When rhombohedral ZrNb3Fe8 (space group R3m, no. 160) is calculated with r²SCAN, the lattice parameter a is 4.912 Å and the cell parameter along the c axis is 24.09 Å.
When Re substituting for Cu in Cu2O (space group Pn-3m) (1 in 16) is calculated with HSE06, the lattice parameter a is 4.308 Å, the average distance from the impurity site to the 2 nearest atoms is 1.858 Å and the change in cell volume per atom is 1.492 %.
We ran PBEsol on a substitutional Bi impurity at the Pd site in L12 FePd3 (1 in 24) and found that its lattice parameter a is 3.853 Å, its average distance from the impurity site to the 12 nearest atoms is 2.802 Å and its change in cell volume per atom is 2.152 %.
When a substitutional Os impurity at the Fe site (13-fold site) in cubic Fe5Al8 (space group I-43m, no. 217) (1 in 10) is calculated with PBEsol, the lattice parameter a is 8.765 Å, the average distance from the impurity site to the 13 nearest atoms is 2.689 Å and the change in cell volume per atom is 1.368 %.